Computed values

r2SCAN+rVV10 gives BaCaMgBi2 in Cmc21 (at 600 K) a κ_L along a of 1.2 W m-1 K-1, a phonon thermal conductivity along b of 0.90 W m-1 K-1 and a c-axis lattice thermal conductivity of 0.69 W m-1 K-1.